crystal	space group	case	functional	remark	ionization potential (IP) [eV]
(10-11) rhombohedral La$_3$YO$_6$ surface	R-3	top layer a half-occupied layer of Y, then O, from the bulk band edges	HSE06	-	4.67
(100) triclinic Te$_3$SeO$_8$ surface	P-1	top layer O, then O, a half-occupied layer of Te and SeO, from the bulk band edges	r2SCAN+rVV10	-	6.36
NdBi2O4Cl	P4/mmm	(114) surface, ending in BiO2 over NdCl, from the bulk band edges	r²SCAN	4f levels left out	5.72
(210) orthorhombic BaSi$_2$O$_5$ surface	-	top layer a half-occupied layer of O, then O and Ba, from the bulk band edges	r²SCAN	-	7.30